Computed values

Compound & Case & Functional & CBM depth below vacuum [eV] \\
\hline
cubic zinc peroxide & (110)-oriented surface, top layer O, then Zn2O2, from the bulk band edges & HSE06 & 2.31 \\